DFT results

When Li2TlI2Cl [I-42m] is calculated with PBEsol, the mean clamped-ion dielectric constant is 4.145 and the direction-averaged n(0) is 2.036. We ran r2SCAN+rVV10 on the (100) face of Cr2 Mn1 O8 Ta1 [Cmmm] (9.5 Å thick film) (remark: not the ground state; doubtful: it includes the strain energy of another functional's geometry) and found that its surface energy γ is 1.4 J/m^2.